DFT (r2SCAN) predicts that Ca3BiClBr2 (space group P4/mmm) has an electron effective mass m* of 0.42 m_0.